α-cristobalite SiO2(101) with 4.9 single silanols per nm², O atom (in HORu; bonded to H and Ru; accepting an H bond from O) of the adsorbed product of the step O-Ru(EtCp)* + H2O + H2O → O-Ru(OH)* + EtCpH + H2O (earlier: Ru(EtCp)(dmpd) binds at O-H and loses dmpd as Hdmpd; dmpd = 2,4-dimethylpentadienyl), coverage 0.61 per nm² | r2SCAN+rVV10 (remark: the product may have lower forms) | bond length d(O-H): 0.96 angstrom | bond length d(O-Ru): 1.95 angstrom | H···A contact length of the accepted hydrogen bond (D = O): 1.66 angstrom | vertical offset Δz from the highest non-H atom of the pre-adsorption surface: 1.6 angstrom
hydrogen-covered AlN(0001), neutral Sb atom on N's site, H on three top atoms in four, 1.00 nm² cell | r2SCAN+rVV10 (remark: includes a rearrangement of the surface) | mean length of the Sb atom's bonds to the host (in the second atomic layer): 2.61 Å | mean length of the Sb atom's bonds to the host (in the fourth atomic layer): 2.46 Å
the reaction SiC(CH3)(NCH3)2* → Me-amd* + Si* on Ni/Si-terminated NiSi(010) (axes b < a < c), Me-amd: N,N'-dimethylacetamidinate | harmonic transition-state theory on RPBE//rev-vdW-DF2 (remark: the surface itself rearranges; a pose that displaces a surface atom is lower) | lg(k_fwd/s⁻¹) at 200 °C: 11.0 | lg(k_fwd/s⁻¹) at 300 °C: 11.4 | lg(k_fwd/s⁻¹) at 400 °C: 11.7
H-covered AlN(0001), reaction GaH(g) → GaH* (adsorption of a growth species), H on three top atoms in four, 1.00 nm² cell | RPBE//r2SCAN+rVV10 (remark: not checked against measurements) | adsorption energy E_ads (negative if bound): -2.10 eV
m-HfO2 (001) slab in vacuum (P21/c, 6 cation layers), 2×1 cell, bare, doped with 2 Lu for Hf and 1 O vacancy per 53 Å² cell, dopants in the second cation layer | one-shot HSE06 on r2SCAN+rVV10 orbitals and geometries (remark: the same calculation in r2SCAN+rVV10 missed its lab check; includes a move of the O vacancy to the surface) | segregation energy per Lu atom from the film center, negative if favored: -0.483 eV per Lu
HZO (HfZrO4) (Pc), nitrogen-magnesium pair (N_O–Mg_Hf), polar orthorhombic phase, Hf and Zr in alternate (001) planes, charge +2, at a 3-fold site of O, C1 symmetry, atom: the defect's N, with 2 O, 1 Mg and 1 Hf as neighbours | DFT (r2SCAN) | largest eigenvalue of the on-site force-constant matrix (all other atoms held fixed): 43.7 eV/Å² | self-force constant along the middle principal axis with the rest of the lattice frozen: 28.0 eV/Å² | self-force constant along the softest principal axis with the rest of the lattice frozen: 6.93 eV/Å²
solid Ga(C7H14NOS)3 (C7H14NOS has SMILES CC(C)N(C(=O)[S-])C(C)C), molecular crystal, space group P-1, 2 formula units per primitive cell, hypothetical packing copied from the In analogue | PBE0-D4//rev-vdW-DF2 (remark: the same calculation in rev-vdW-DF2 missed its lab check on differences between like compounds; the molecule's bonding changes as it leaves the crystal) | static energy of sublimation ΔE_sub, phonons and molecular vibrations excluded: 150.1 kJ mol⁻¹ | ΔH_subl at T = 298 K: 146.4 kJ mol⁻¹ | D4 dispersion correction to the static sublimation energy: 180.5 kJ mol⁻¹
(111)-oriented TiN with O on every N site of the next growth layer and H attached to one of every three such O atoms, Al atom (in C2H6Al; bonded to 2 C, and to 2 O of the surface) of the adsorbed product of the step O-H* + AlMe3 → O-AlMe2* + CH4, coverage 1.08 per nm² | RPBE ΔSCF on r2SCAN+rVV10 geometries (remark: its lab check passed, but had no case like this; an idealized termination; its calibration, in a metal, may not carry over; the product may have lower forms) | Al 2p3/2 core-level binding energy relative to EF (calibrated against one experimental peak): 73.64 eV
amorphous In-Zn oxide (In:Zn = 5:1), O atom (bonded to 3 In; 3.35 Å from the defect) at an O vacancy holding one H (charge +1; as H on metal; the missing O was bonded to 2 In and 2 Zn; nearest metals Zn at 1.9 Å, In at 2.2 Å, In at 2.3 Å, Zn at 2.7 Å and In at 3.8 Å) | DFT (r2SCAN) (remark: such values missed their lab check; a learned potential made the glass) | ¹⁷O quadrupole coupling C_Q (eQV_zz/h): 5.20 MHz | electric field gradient asymmetry parameter: 0.62
reaction HfCp(NH)* → Hf(NH)* + (Cp)* on Hf/N-terminated HfN(100) | rev-vdW-DF2 | hafnium-carbon distance in the activated complex (bond being broken): 3.88 angstrom | abs(ν_imag) at the TS, rigid slab: 26 cm⁻¹ | total net Bader charge of the adsorbed species in the TS geometry: -0.90 e | ZPE(TS) − ZPE(reactant state): -0.06 eV
surface obtained by adding 10.2 Cl atoms per nm² to pristine Si(100) with tilted dimers in p(2×2) order, one impact of a neutral 25 eV Xe atom, incident along the normal, aimed at a point 0.1 Å from the highest Si atom, on a line that passes 1.85 Å from Cl 1.0 Å above the top and 0.10 Å from Si at the top, slab at 0 K, depths below the host's highest atom, negative above it | r2SCAN molecular dynamics (remark: one trajectory, not a mean) | kinetic energy of the target slab 69.9 fs into the simulation: 12.12 eV | kinetic energy of the target slab 111.8 fs into the simulation: 12.63 eV | kinetic energy of the target slab 195.8 fs into the simulation: 7.43 eV | kinetic energy of the target slab 279.8 fs into the simulation: 8.11 eV | kinetic energy of the target slab 405.8 fs into the simulation: 8.47 eV | kinetic energy of the target slab 489.8 fs into the simulation: 6.09 eV
(111)-oriented BaTiO3/BaSnO3 perovskite superlattice, 3 and 1 cation planes in turn, stress-free, space group R-3m | DFT (LDA) (remark: not checked against measurements) | computed band-gap energy: 2.31 eV
uncovered (110) face of molybdenum, C atom (in CH3; bonded to 3 H, and to 3 Mo of the surface) of reacted SiMe3F (split into C2H6FSi (on Mo) and CH3 (on Mo)), coverage 0.89 per nm² | PBEsol ΔSCF on r2SCAN+rVV10 geometries (remark: not checked against measurements; other products may be lower) | core-level C 1s binding-energy shift (relative to C bonded to 3 H and Si in gaseous SiMe3F, after adding the adsorbate-free surface's work function): -1.16 eV
clean (110) surface of InP, etch step *PH2 + *PH → *P + PH3(g) (PH3 forming from PH2 and a neighbouring PH; once the site has reacted with 3 HCl), 1.47 nm² cell | RPBE//r2SCAN+rVV10 (remark: not checked against measurements; a better way to the gas may need less; a higher saddle may lie on the way; the initial surface may have a lower form; the reference surface relaxed to a lower form; the saddle covers only a later part of the step) | overall barrier including desorption (largest rise from any state to a later one): 0.84 eV
rutile GeO2 (P42/mnm), Mo on Ge's site, charge 0, spin 1, about D2h symmetry, nucleus: Mo with 6 O at 1.97 to 1.99 Å, part of the defect and with the most spin | PBEsol on HSE06 geometries (remark: not checked against measurements) | ⁹⁵Mo nuclear quadrupole coupling constant: 9.50 MHz
GaF3(01-12) at its fivefold site, reaction Ga(OiPr)* + F* + iPrOH(g) → Ga(OiPr)2* + HF(g) at a top Ga atom (originally bonded to 5 F), 2.01 nm² cell | r2SCAN+rVV10 (remark: not checked against measurements; a state may be metastable) | ligand uptake energy (negative = exothermic): 0.39 eV